Simulation summary

Task: estimate the PET-OMat-S (machine-learned potential) result for an isolated sheet of MoSSe (under an in-plane biaxial strain of +3%).
Answer: strain energy per atom 23.66 meV atom⁻¹ and average in-plane stress (tensile positive) 3.924 N/m

Q: What does SevenNet-l3i5 (machine-learned potential) give for wurtzite InN (biaxially strained by +1.5% in the (0001) plane)?
A: The strain energy per atom is 5.093 meV atom⁻¹ and the ⟨σ$_∥$⟩ (tension positive) is 3.307 GPa.

Q: What does PET-MAD-S 1.6 (machine-learned potential) give for zinc-blende InSb in F-43m (-1% uniaxial strain along [111])?
A: The strain energy per atom is 0.664 meV atom⁻¹ and the uniaxial stress σ (positive in tension) is -0.661 GPa.

Task: estimate the MACE-MPA-0 (machine-learned potential) result for Ti3W9Al4 in C2 (+1.6% biaxial strain in the (001) plane).
Answer: strain energy per atom 11.63 meV atom⁻¹ and ⟨σ$_∥$⟩ (tension positive) 7.202 GPa